Simulation summary

[HSE] CsK2I3 (P-3m1): calculated band gap = 4.8 eV
[QSGW] ZnPbF6 (R-3, No. 148), under uniaxial strain of +3% in the [1-100] direction: calculated band gap = 7.7 eV
[PBEsol+DMFT] ordered TaMo0.5W1.5 (Cmmm, No. 65): calculated band gap = 0.0 eV
[HISS] Ga6P4AsSb (P3m1, No. 156): calculated band gap = 0.6 eV
[HSE] ScAgSe2 (P-3m1, No. 164): calculated band gap = 1.5 eV
[HISS] GaB4As4Sb (Imm2, No. 44), using the GaB4P4Sb cell parameters: calculated band gap = 0.7 eV
[HSE] In2AlBP4 (Amm2, No. 38): calculated band gap = 1.0 eV
[GGA-PBEsol] Sc4S (R-3m, No. 166), under 0.5 GPa pressure: calculated band gap = 0.0 eV
[GGA-PBEsol] W4GaGeC2 (P-6m2), on the lattice of V4GaGeC2: calculated band gap = 0.0 eV
[B3PW91] Sc2GaAlN4 (P2/m, No. 10): calculated band gap = 2.6 eV
[HSE12s] ordered In0.75Al0.25As (R3m, No. 160), +2.4% [11-20] uniaxial strain, lateral dimensions fixed: calculated band gap = 0.7 eV
[HSE] 15R-ZnS (R3m), -0.8% biaxial strain in the (0001) plane: calculated band gap = 3.5 eV [experimental value: unstrained ZnS (phase not stated): band gap = 3.6 eV (bulk)]
[HSE] Ag2In2TeSe3 (C2, No. 5): calculated band gap = 0.9 eV
[GGA-PBEsol] Sr2Au3Si (Pmm2, No. 25): calculated band gap = 0.0 eV
[r²SCAN] Cd4Zn4S7Se (P3m1): calculated band gap = 1.2 eV
[evGW@r2SCAN] InGa2Al2N5 (Cm, No. 8): calculated band gap = 3.1 eV
[HSE] In4BAs5 (R3m, No. 160): calculated band gap = 0.0 eV
[HSE] CeScSi (I4/mmm, No. 139), (001) in-plane biaxial strain of -3%: calculated band gap = 0.0 eV
[HSE] KNa2SbSe3S (Cm): calculated band gap = 2.2 eV
[DD-r2SCANH] rocksalt MgSe, +3.6% [001] uniaxial strain, lateral dimensions fixed: calculated band gap = 3.1 eV [experimental value: unstrained MgSe (zinc blende, F-43m): band gap = 4.05 eV (300 K)]
[OFR2] LaYRhPd (Amm2, No. 38): calculated band gap = 0.0 eV
[HSE] Tl3AsSe3 (R3m, No. 160), under 1.5 GPa pressure: calculated band gap = 1.0 eV [experimental value: Tl3AsSe3 (R3m) at ambient pressure: band gap = 1.3 eV]
[r²SCAN] ZrSn3Se8 (P2/m, No. 10), using the VSn3Se8 cell parameters: calculated band gap = 0.0 eV
[LAK] In8As7Sb (P-4m2): calculated band gap = 0.4 eV